At the r2SCAN-D4//ωB97X-D3(BJ) level, the unimolecular decomposition of ZrH₂(g) to ZrH(g) and H(g) (remark: not checked against measurements; a ground state's spin is unsure) shows a bond dissociation energy at 0 K of 2.87 eV.